Q: What does GGA-PBEsol give for InAl3O6 [Cm]?
A: The CBM effective mass is 0.32 mₑ.

Q: What does r2SCAN meta-GGA give for CsCl-type TlI [Pm-3m]?
A: The CBM effective mass is 0.31 mₑ.

Task: estimate the GGA-PBEsol result for CuAlTi2O6 (copper aluminum titanium oxide) [R3] (ε_biax = -2.25% in the (0001) plane, all other strains zero) (remark: doubtful).
Answer: CBM effective mass 2.70 mₑ

Q: What does DFT-LDA give for Rb2AgSbCl6 [Fm-3m] (ε_biax = +2.4% in the (111) plane, all other strains zero) (remark: doubtful)?
A: The CBM effective mass is 0.35 mₑ.

Q: What does GGA-PBE give for cubic BaTiO3 (under biaxial strain of +2.4% in the (001) plane)?
A: The CBM effective mass is 0.62 mₑ.
When BaTiO3 (P4mm) is measured, the electron mass is 6.5 m_e (n-type).

Task: estimate the vdW-DF result for YScIn2N4 [Fmmm] (+1.5% uniaxial strain along [010]).
Answer: CBM effective mass 0.16 mₑ

Q: What does r2SCAN meta-GGA give for vacancy-ordered layered perovskite Cs3Bi2Br9 (uniaxial strain ∥ [1-100]: +4.5%)?
A: The CBM effective mass is 0.44 mₑ.

Q: What does r2SCAN+D3(BJ) give for InAlN2 [P3m1] (+1.5% biaxial strain in the (0001) plane)?
A: The CBM effective mass is 0.17 mₑ.

Task: estimate the GGA-PBE result for Cd4MnTe5 (cadmium manganese telluride) [Imm2].
Answer: CBM effective mass 0.05 mₑ

Q: What does GGA-PBE give for GeO2 [P6_322]?
A: The CBM effective mass is 0.46 mₑ.

Q: What does DFT-LDA give for ZrSi2GeO8 [P-1]?
A: The CBM effective mass is 0.57 mₑ.

Task: estimate the r2SCAN meta-GGA result for AgHgSbS3 [Cc] (at the lattice parameters of AgHgAsS3).
Answer: CBM effective mass 0.72 mₑ

Task: estimate the GLLB-SC result for PbZrO2Se [P4/mmm] (under 7.5 GPa).
Answer: CBM effective mass 0.15 mₑ

Task: estimate the GGA-PBE result for InHgAsS3 [Cc].
Answer: CBM effective mass 0.60 mₑ

Q: What does PBE+D3(BJ) give for MoSSe [P-6m2] (-1.5% strain along [11-20], no Poisson relaxation) (remark: doubtful)?
A: The CBM effective mass is 0.53 mₑ.

Q: What does PBE+D3(BJ) give for Cd3HgS2Se2 [Pmm2] (-1.5% biaxial strain in the (100) plane)?
A: The CBM effective mass is 0.05 mₑ.

Task: estimate the GGA-PBEsol result for CdZn3O4 (cadmium zinc oxide) [Cm] (ε_biax = +2% in the (100) plane, all other strains zero) (remark: doubtful: the gap is so narrow that the bands may be inverted).
Answer: CBM effective mass 0.06 mₑ

Task: estimate the GGA-PBE result for NaAsSe2 [R-3m].
Answer: CBM effective mass 0.15 mₑ

Task: estimate the DFT-LDA result for BaSrOS [P4/mmm] (remark: doubtful).
Answer: CBM effective mass 0.40 mₑ

Q: What does GLLB-SC give for Sn2Ge2Se3Te [Pm] (uniaxial strain ∥ [010]: -0.8%)?
A: The CBM effective mass is 0.32 mₑ.

Q: What does DFT-LDA give for SiMoN2Cl4 [Amm2]?
A: The CBM effective mass is 1.22 mₑ.

Q: What does GGA-PBE give for BaSrZr2O6 (barium strontium zirconium oxide) [R3m]?
A: The CBM effective mass is 0.53 mₑ.

Task: estimate the DFT-LDA result for Zr4Pt3NiGe4 (zirconium platinum nickel germanide) [R3m].
Answer: CBM effective mass 1.26 mₑ

Task: estimate the BLYP result for GeSiO4 [Cc] (under biaxial strain of +1% in the (100) plane).
Answer: CBM effective mass 0.54 mₑ

Q: What does GGA-PBE give for Zr3SiO8 [Amm2]?
A: The CBM effective mass is 1.26 mₑ.

Task: estimate the GGA-PBE result for KLuHf2O6 (potassium lutetium hafnium oxide) [Amm2] (under 15 GPa).
Answer: CBM effective mass 0.90 mₑ

Q: What does r2SCAN meta-GGA give for a sheet of MoSeTe (under an in-plane biaxial strain of +1.2%)?
A: The CBM effective mass is 0.50 mₑ.

Task: estimate the GGA-PBEsol result for Cs2Ni3P2I2 [Fmm2] (under 1 GPa).
Answer: CBM effective mass 0.74 mₑ

Task: estimate the GGA-PBEsol result for Li3SbTe3S [R3m] (remark: doubtful: the gap is so narrow that the bands may be inverted).
Answer: CBM effective mass 0.26 mₑ

Q: What does optB88-vdW give for Cs2Pb2Cl3Br3 [P-4m2]?
A: The CBM effective mass is 0.23 mₑ.

Q: What does GGA-PBE give for AlIn3O6 (aluminum indium oxide) [R-3] (R3-type order, 12% pairs of dissimilar atoms)?
A: The CBM effective mass is 0.20 mₑ.

Q: What does DFT-LDA give for Cs2Sn2Cl3Br3 [P4mm] (ε_biax = +1.6% in the (110) plane, all other strains zero)?
A: The CBM effective mass is 0.34 mₑ.